First-principles data

compound & symmetry & case & functional & remark & result \\
\hline
tetragonal CuAl$_2$ & No. 140 & vacancy-mediated Mg diffusion, occupying the Al lattice site, associated with a missing Al atom & r2SCAN & not checked against measurements; an upper bound; activation energies built on it missed their lab check & in-plane migration barrier, (110) plane 1.06 eV; upper-bound activation energy for migration in three dimensions 1.47 eV; highest saddle-point energy for solute jumps, relative to the most stable solute–vacancy pair 0.78 eV \\
Se adatom on freestanding monolayer 2H-WSe$_2$ under 2% biaxial tensile strain & - & - & rev-vdW-DF2 & not checked against measurements & E^f[X^0] with μ_Se fixed at bulk elemental Se 1.41 eV; E^f(q = 0) at the W-rich limit 2.13 eV; E^f(q = 0) at the Se-rich limit 1.41 eV \\
C-type Y$_2$O$_3$ & - & interstitial O, charge +1, spin 1/2, about C1 symmetry, nucleus: O with 1 O at 1.32 Å and 3 Y at 2.31 to 2.60 Å, 1.32 Å from the atom with the most spin & HSE06 & the sign means little, as η is near 1 & electric quadrupole interaction constant eQV_zz/h of O-17 -14.8 MHz; electric field gradient asymmetry parameter 0.91 \\
wz-GaN:Zn,Hf with 12.5% Zn and 12.5% Hf as percentages of all cation sites & - & no applied stress, one quasirandom Ga$_{36}$Zn$_6$Hf$_6$N$_{48}$ supercell, lowest-energy route found for polarity inversion of 48 f.u., path unconstrained & LDA & not checked against measurements & polarization reversal barrier 93.1 meV per formula unit \\
hydroxylated rutile SnO$_2$(110) with 4.7 terminal OH and 4.7 μ-OH per nm² & - & reaction OH* + CF3COOH → O2CCF3* + H2O (surface group's replacement), 1.29 nm² supercell & rev-vdW-DF2//r2SCAN+rVV10 & not checked against measurements; sensitive to the slab's thickness & adsorption energy of the reactant before it reacts (negative values mean binding) -0.77 eV; energy of the separated products relative to the separated reactants -0.05 eV; ΔE$_{rxn}$ from the separated reactants to the separated products, at the most favourable site found -0.25 eV; reaction energy excluding product desorption (separated reactants to adsorbed products) -0.60 eV; desorption energy of the gaseous product 0.55 eV \\
amorphous HfO$_2$ with a surface F density of 6.7 nm⁻² & - & RuO4 adsorbed, surface cell area 1.19 nm² & r2SCAN+rVV10 & one patch of a glass that a learned potential made; the slab has a lower form & minimum interatomic distance between O of the adsorbed molecule and Hf of the substrate surface 2.43 angstrom; total Bader charge of the adsorbed molecule -0.17 e \\
reaction Ti(N(CH3)2)2(HCl)(NH)Cl* → Ti(N(CH3)2)2(NH)Cl* + HCl* on N/Ti-terminated TiN(100) & - & - & optB88-vdW//rev-vdW-DF2 & the same calculation in rev-vdW-DF2 missed its lab check; freeing the products takes more than this barrier; only an estimate, as no saddle converged; a reactant or product has no intact minimum & activation energy (E$_a$) relative to the adsorbed reactant state 0.21 eV \\
the reaction Mo(CH2CHCHCH2)3(g) + 3 CH3OH(g) → Mo(s) + 6 C2H4(g) + 3 HCHO(g) & - & - & r2SCAN+rVV10//rev-vdW-DF2 & this method missed its lab check, putting depositions too far uphill & ZPE-uncorrected reaction energy (electronic energies only) 4.22 eV; Gibbs free energy change at 200 °C for gaseous reactants and products each at 1 bar -0.37 eV; Gibbs free energy change at 300 °C for gaseous reactants and products each at 1 bar -1.21 eV; Gibbs free energy change at 400 °C for gaseous reactants and products each at 1 bar -2.03 eV \\
amorphous Si$_3$N$_4$ with NH$_2$ and NH site densities of 4.3 and 4.3 nm⁻², respectively, vs. amorphous SiO$_2$ with an OH site density of 4.1 nm⁻² & - & initial uptake of HfCl4 after the inhibitor (dimethylamino)trimethylsilane (100 Pa; a layer with a one-molecule gap in each cell wherever it stays), gas-phase precursor at a pressure of 10 Pa & transition-state theory on HSE06-D3(BJ)//r2SCAN+rVV10 (no better than guessing on published processes) & r2SCAN+rVV10 missed its lab check on sticking probabilities; first steps on ideal surfaces, not a film's selectivity; one patch of a glass that a learned potential made; the slab has a lower form; this approach missed its lab check on selectivity; uptake on Si3N4 may be too high; uptake on SiO2 may be too high & orders of magnitude by which the uptake rate on Si$_3$N$_4$ exceeds that on SiO$_2$ at 150 °C 1.0; orders of magnitude by which the uptake rate on Si$_3$N$_4$ exceeds that on SiO$_2$ at 250 °C 1.7 \\
amorphous In-Ga-O with In:Ga = 2:1 & - & O atom (bonded to 2 In and 1 Ga; 1.59 Å from the defect) at an O vacancy holding two H (charge +2; as one H on metal and a hydroxyl; the missing O was bonded to 4 In; nearest metals In at 2.1 Å, In at 2.2 Å, In at 2.3 Å, In at 2.6 Å and In at 3.6 Å) & HSE06 on r2SCAN geometries & such values missed their lab check; a learned potential made the glass & electric quadrupole coupling constant C_Q of the O-17 nucleus -3.09 MHz \\
zinc-blende GaP & F-43m & interstitial Si, charge +2, no free-carrier scattering, 1e20 defects/cm³ & r2SCAN + T-matrix and Boltzmann transport & this method missed its lab check on dopants that give free carriers; the defect's scattering is probably a little low & lattice thermal conductivity at room temperature with defect scattering from force-constant changes only (defect mass neglected) 59.0 W/m·K \\
wurtzite ZnO with Mg on 16.7% of the cation sites & - & (0001) film at +1% biaxial strain, one quasi-random Zn40Mg8O48 cell, lowest unconstrained path found for polarization reversal in 48 formula units & LDA & not checked against measurements & polarization reversal barrier 59.9 meV per formula unit \\